La8GaSb5 (No. 82) was studied in r2SCAN+rVV10, where its nearest neighbours (La–Ga) equals 3.11 Å and its nearest neighbours (La–Sb) equals 3.21 Å.
Within DFT (r2SCAN), Ca2InF7 (P21/c) is found to have a nearest neighbours (In–F) of 2.07 Å and a nearest neighbours (Ca–F) of 2.35 Å.
CuFeS4 (No. 10) was studied in DFT (r2SCAN), where its nearest neighbours (S–S) equals 2.07 Å, its nearest neighbours (Fe–S) equals 2.26 Å and its nearest neighbours (Cu–S) equals 2.41 Å.
Within DFT (r2SCAN), Ti2GaB2 (No. 65) is found to have a nearest neighbours (B–B) of 1.74 Å, a nearest neighbours (Ti–B) of 2.33 Å and a nearest neighbours (Ga–B) of 2.36 Å.
Within DFT (r2SCAN), Ti4V4Mo3 (No. 12) is found to have a nearest neighbours (V–Mo) of 2.60 Å and a nearest neighbours (Ti–Mo) of 2.61 Å.
Mg14ZrCu (P-6m2) was studied in DFT (r2SCAN), where its nearest neighbours (Mg–Cu) equals 2.98 Å, its nearest neighbours (Mg–Mg) equals 3.03 Å and its nearest neighbours (Mg–Zr) equals 3.12 Å.
CsV3[BP2O8(OH)2]2·2H2O (No. 12) was studied in r2SCAN+U, where its nearest neighbours (H–O) equals 0.98 Å, its nearest neighbours (B–O) equals 1.47 Å, its nearest neighbours (P–O) equals 1.52 Å, its nearest neighbours (V–O) equals 1.98 Å and its nearest neighbours (Cs–O) equals 3.22 Å.
Cs2KNaSe2 (No. 72) was studied in r2SCAN+rVV10, where its nearest neighbours (Na–Se) equals 2.98 Å, its nearest neighbours (K–Se) equals 3.19 Å and its nearest neighbours (Cs–Se) equals 3.58 Å.
Ba3Sr2Mg3 (No. 71) was studied in DFT (r2SCAN), where its nearest neighbours (Sr–Mg) equals 3.63 Å and its nearest neighbours (Ba–Mg) equals 3.77 Å.
Within DFT (r2SCAN), Sc4PtAg (F-43m) is found to have a nearest neighbours (Sc–Pt) of 2.68 Å and a nearest neighbours (Sc–Ag) of 2.96 Å.
Fe2Zn3 (No. 139) was studied in DFT (r2SCAN), where its nearest neighbours (Fe–Fe) equals 2.57 Å and its nearest neighbours (Zn–Zn) equals 2.57 Å.
Ba2Au5Zn5 (Amm2) was studied in DFT (r2SCAN), where its nearest neighbours (Au–Zn) equals 2.59 Å and its nearest neighbours (Ba–Au) equals 3.36 Å.
LiTl4I5 (No. 166) was studied in r2SCAN+rVV10, where its nearest neighbours (Li–I) equals 3.12 Å and its nearest neighbours (Tl–I) equals 3.45 Å.
Within r2SCAN+rVV10, Ba2SrI6 (No. 189) is found to have a nearest neighbours (Sr–I) of 3.37 Å and a nearest neighbours (Ba–I) of 3.48 Å.
Within DFT (r2SCAN), Mn2Ni5Ge (Pbam) is found to have a nearest neighbours (Ni–Ge) of 2.44 Å and a nearest neighbours (Mn–Ni) of 2.47 Å.
Cu2Se3S (Pm) was studied in DFT (r2SCAN), where its nearest neighbours (Se–S) equals 2.20 Å, its nearest neighbours (Se–Se) equals 2.33 Å and its nearest neighbours (Cu–S) equals 2.46 Å.